Computed values

We ran r²SCAN+rVV10 on the reaction GeH4(g) + Cl* → H* + GeH3Cl(g) (exchange with a surface group; the two bonds swap partners) at a surface Si atom on Cl-covered Si(110) (1.25 nm² cell) (remark: not checked against measurements; includes the strain of a crowded layer) and found that its pre-reaction adsorption energy, negative when bound is -0.16 eV, its energy change on going from the separated reactants to the separated products is -0.19 eV, its reaction energy from separated reactants to adsorbed products, before desorption is -0.46 eV and its energy of desorption of the gaseous product is 0.27 eV.